DFT results

Formula  Space group  Method  E_form [eV/atom]
Au1 Bi1 Na1  No. 216  r²SCAN  -0.3